SbRuF6 (R-3, #148) by r²SCAN (remark: without LO-TO splitting) → highest-frequency Γ mode without LO–TO splitting 539 cm⁻¹
Sn4Ge2Si3C3 (Cm, #8) by PET-OMat-S (machine-learned potential) → formation energy per atom 0.63 eV/atom
Mo2CuAl (P4/mmm, #123) by r²SCAN → lowest ω_opt(Γ) (< 0 if imaginary) 141.8 cm⁻¹
Na2Ga2O2SSe (Pm, #6), +1% biaxial strain in the (001) plane by evGW0@r2SCAN → calculated direct gap Eg,dir 4.588 eV
HfVW (P4/nmm) by r²SCAN → ρph(300 K) in the ab plane 35.40 uOhm cm, phonon-limited resistivity along the c axis at 300 K 87.81 uOhm cm, electron-phonon coupling constant λ 1.047, electronic mean free path ℓ at 300 K 2.355 nm
In2BiSbS4 (P2/m, #10) by r2SCAN+SOC → formation energy per atom -0.33 eV/atom
MgNi2O3 (C2/m, #12) by DD-r2SCANH → highest spin moment of any atom 1.667 μ_B
Cu4Zn2SiGeS8 (Pm, #6) by r²SCAN → lowest ω_opt(Γ) (< 0 if imaginary) 64.32 cm⁻¹
BaGa3Al4 (P4/mmm, #123) by PET-OMat-S (machine-learned potential) → formation energy per atom -0.20 eV/atom
Ti2WRu (Fm-3m, #225) by HSE06 → B0 223 GPa
NbIO4F2 (P1, #1) by optB88-vdW → atomic volume 14.0 Å^3/atom
HfZrS4 (P-3m1, #164) by r2SCAN+D3(BJ) → atomic volume 22.4 Å^3/atom